Calculated properties

We ran r²SCAN on Ni9CuSb2 (space group P4/mmm) and found that its plasma frequency is 2.34 eV, its rms Fermi velocity is 2.54 ×10⁵ m/s, its resistivity times mean free path is 25.1 ×10⁻¹⁶ Ω m², its lowest plasma frequency is 1.79 eV, its highest plasma frequency is 2.57 eV and its resistivity times mean free path along best axis is 20.8 ×10⁻¹⁶ Ω m². When Cu4 In1 Mn2 Sn1 (space group R-3m, No. 166) is calculated with r²SCAN, the states at the Fermi level is 0.25 per eV per atom. When O12 Re1 Tm6 (space group R-3, No. 148) is calculated with r²SCAN (remark: 4f levels left out; 4f moments left out), the gap slope with pressure is 0.1 meV/GPa, the computed gap slope with log volume is -0.01 eV, the computed least direct gap slope with log volume is -0.01 eV, the log moment slope with log volume is 0.09 and the hydrostatic bulk modulus is 170 GPa. We ran r²SCAN+rVV10 on Ag1 Ba4 Rh2 Zn1 (space group P-6m2, No. 187) and found that its formation energy is -0.23 eV/atom.